Computed values

PBEsol run on Sn5Ge in Cm finished: distance from germanium to the closest atom in its first coordination shell = 2.665 angstrom, largest Ge–ligand distance in the first coordination shell = 2.718 angstrom
PBEsol run on GeSiN2O in Cc finished: distance from germanium to the closest atom in its first coordination shell = 1.765 angstrom, largest Ge–ligand distance in the first coordination shell = 1.833 angstrom
PBEsol run on ordered Si0.5Ge2.5N4 in Pm finished: distance from germanium to the closest atom in its first coordination shell = 1.822 angstrom, largest Ge–ligand distance in the first coordination shell = 1.872 angstrom
LDA run on GeSiS2Se2 in C2 finished: distance from germanium to the closest atom in its first coordination shell = 2.240 angstrom, largest Ge–ligand distance in the first coordination shell = 2.356 angstrom
PBE run on PbGe5 in C2/m finished: distance from germanium to the closest atom in its first coordination shell = 2.454 angstrom, largest Ge–ligand distance in the first coordination shell = 2.719 angstrom
PBEsol run on CoNiGeSi in P21 finished: distance from germanium to the closest atom in its first coordination shell = 2.363 angstrom, largest Ge–ligand distance in the first coordination shell = 2.837 angstrom
PBE run on Pt3PdGeSi3 in Pm finished: distance from germanium to the closest atom in its first coordination shell = 2.520 angstrom, largest Ge–ligand distance in the first coordination shell = 2.941 angstrom
PBE+D3(BJ) run on ordered Sn0.5Ge0.5Se2 in P2/m finished: distance from germanium to the closest atom in its first coordination shell = 2.603 angstrom, largest Ge–ligand distance in the first coordination shell = 2.603 angstrom
PBEsol run on ordered PtGe0.125Si0.875 in Pm finished: distance from germanium to the closest atom in its first coordination shell = 2.501 angstrom, largest Ge–ligand distance in the first coordination shell = 2.906 angstrom
PBEsol run on ordered Ge0.5Si0.5O2 in P21/c finished: distance from germanium to the closest atom in its first coordination shell = 1.863 angstrom, largest Ge–ligand distance in the first coordination shell = 1.894 angstrom
PBEsol run on Sn2GeSi3N8 in Pm finished: distance from germanium to the closest atom in its first coordination shell = 1.811 angstrom, largest Ge–ligand distance in the first coordination shell = 1.823 angstrom